Simulation summary

Sr2SiO4 (space group Fddd), (010) surface, 10.2 Å film; HISS; theoretical band gap 4.67 eV
CoCN₂ (space group P6₃/mmc, #194), neutral cobalt vacancy defect, 32-atom cell, μ_i = μ_i(pure element); SevenNet-l3i5 (machine-learned potential); defect formation energy -0.54 eV
ordered Mg₀.₁₂₅Zn₀.₈₇₅S₀.₅Se₀.₅ (space group P1, #1), zinc-site mercury (site 2 of 7), substitution level 1/14; r2SCAN; theoretical widest gap near the Fermi level 1.915 eV; theoretical gap between filled and empty levels 1.915 eV
Sr₂Zn₂Sb₂O (space group P6₃/mmc, #194), neutral interstitial strontium, 42 atoms per supercell; MS-B86bl; theoretical widest gap near the Fermi level 0.509 eV; theoretical gap between filled and empty levels 0.000 eV
Pb₂CdS₃(001) slab (space group Cmcm, #63), 8.7 Å thick layer; HSE06; theoretical smallest direct gap 1.842 eV
gasparite-(La) (LaAsO₄), neutral oxygen vacancy defect (site 4 of 4), 24-atom cell, μ_i = μ_i(pure element); SevenNet-0 (machine-learned potential); defect formation energy 2.10 eV
Nb8CN3 (space group P-3m1), Cl substituting for N (site 2 of 2), 1 in 12; HSE12; density of states within about 0.4 eV of the Fermi level 0.324 states/eV per atom
D019 Ti3Sn (space group P63/mmc), (10-11) surface, 3.4 Å film; PBEsol; work function 3.83 eV
ordered Mg₀.₅Zn₀.₅Te(110) slab (space group I-42d, #122), 6.7 Å thick layer; PET-OMat-S (machine-learned potential); surface energy 0.29 J/m²
Na₃InP₂O₈ (space group C2/m, #12), neutral sodium vacancy defect (6-fold site), 42 atoms per supercell; r2SCAN; net spin moment of the cell 0.989 μB; largest spin moment on one atom 0.082 μB
CoAu₂Zn₅(100) slab (space group I4/mmm, #139), 7.9 Å thick layer; HSEsol; theoretical band gap 0.00 eV
BaLa₂S₄ (space group I-42d, #122), sulfur-site antimony, substitution level 1/16; optB88-vdW (remark: doubtful: it includes the strain energy of another functional's geometry); substitution energy 3.87 eV
IrNiCu₂(110) slab (space group P4mm, #99), 9.2 Å thick layer; r2SCAN; work function 5.01 eV
ordered FeIr₂Ga₀.₅Al₀.₅ (space group P4/mmm, #123), iridium-site silver, substitution level 1/16; OFR2; density of states within about 0.4 eV of the Fermi level 0.667 states/eV per atom; spin polarisation near the Fermi level -60.97 %; net spin moment of the cell 33.3 μB; largest spin moment on one atom 3.174 μB
Ra₂CaPtO₆ (space group Fm-3m, #225), neutral radium antisite on the calcium site, 40 atoms per supercell; r2SCAN; mean outward shift of the defect site's first shell of neighbours 0.095 Å; largest shift of a host atom 0.095 Å
MgCdSSe (space group Pmn21), (100) surface, 4.2 Å film; r2SCAN+rVV10 (remark: doubtful: it includes the strain energy of another functional's geometry); surface energy 0.49 J/m²
2H-CuAlO2 (space group P63/mmc), Rh substituting for Cu, 5.56% Rh; PBEsol+DMFT; largest lasting moment of a d shell in the paramagnet 1.318 μB; largest instantaneous moment of a d shell 1.557 μB
MnPdCu₄ (space group F-43m, #216), neutral copper vacancy defect, 24-atom cell, μ_i = μ_i(pure element); PBEsol; defect formation energy 0.77 eV
Cs2NaCrF6 (space group Fm-3m), neutral Cr vacancy, 40-atom cell; HSE06 (remark: doubtful); theoretical widest gap near the Fermi level 1.704 eV
Ag₃SbF₁₂ (space group P-1, #2), neutral fluorine vacancy defect (site 1 of 6), 32 atoms per supercell; PBEsol; net spin moment of the cell 1 μB; largest spin moment on one atom 0.388 μB
Ge5Si (space group P21/m), (010) surface, 4.0 Å film, hydrogen-capped; HSE06; ionization potential 5.28 eV
LaSc₂Al₃(110) slab (space group P4/mmm, #123), 12.2 Å thick layer; LDA (remark: doubtful: it includes the strain energy of another functional's geometry); surface energy 1.32 J/m²
Ga₆AlSb₇ (space group P1, #1), neutral gallium vacancy defect (site 4 of 6), 28-atom cell, μ_i = μ_i(pure element); OFR2 (remark: doubtful: it includes the strain energy of another functional's geometry); defect formation energy 2.46 eV
BaCuCrAs₂ (space group I-4m2, #119); LDA; density of states within about 0.2 eV of the Fermi level 0.536 states/eV per atom; spin polarisation near the Fermi level 71.57 %; largest spin moment on one atom 2.509 μB